We ran transition-state theory on HSE06-D3(BJ)//r2SCAN+rVV10 on the reaction OMe* + aniline → NHPh* + MeOH on α-cristobalite SiO2(101) with 4.9 OCH3 per nm² (1.63 nm² cell, gas at 10 Pa) (remark: r2SCAN+rVV10 missed its lab check on sticking probabilities) and found that its log10 of the net rate per site in s⁻¹, ignoring competing reactions (150 °C) is -18.7, its log10 of the net rate per site in s⁻¹, ignoring competing reactions (250 °C) is -15.6, its log10 of the net rate per site in s⁻¹, ignoring competing reactions (350 °C) is -13.4 and its log10 of the net rate per site in s⁻¹, ignoring competing reactions (450 °C) is -11.9.

When the reaction [C4H9S]* + TiCl4 → Cl* + [C4H9S]TiCl3 at a full inhibitor layer of butanethiol (bound by BuSH → C4H9S* + ½ H2; 5.7 per nm²), less one molecule per cell, on bare Ru(0001) slab (surface cell area 1.57 nm², p = 10 Pa) is calculated with transition-state theory on optB88-vdW//r2SCAN+rVV10 (remark: not checked against measurements; each molecule is taken to wait as the bound ion; from a constrained structure, not a true saddle; the adsorbed precursor is ionized, so this holds only at about one per cell; the products lie above the transition state; the separated products may be too high; the top may be a constrained point on the way into the layer; with estimated vibrations), the log10 of the net rate per site in s⁻¹, ignoring competing reactions (150 °C) is -16.5, the log10 of the net rate per site in s⁻¹, ignoring competing reactions (250 °C) is -9.7 and the log10 of the net rate per site in s⁻¹, ignoring competing reactions (350 °C) is -5.2.